[rev-vdW-DF2] Al(EtCp)(CH3)2 adsorbed on Al/Co-terminated CoAl(110) (remark: some starts fell apart, so it may be short-lived): closest Al(ads)–Co(surf) contact = 2.43 angstrom, nearest-neighbor distance from adsorbate Al to surface Al = 2.55 angstrom, closest C(ads)–Co(surf) contact = 2.04 angstrom, closest C(ads)–Al(surf) contact = 2.30 angstrom, longest Al-C bond length in the adsorbate = 2.26 angstrom, length of the longest C-C bond within the adsorbed species = 1.53 angstrom